DFT results

## rhombohedral LaAlO3 (space group R-3c), Ca on La's site
HSE06 results
remark: shallow levels aren't counted
maximum stable charge: 1 e
minimum stable charge: -1 e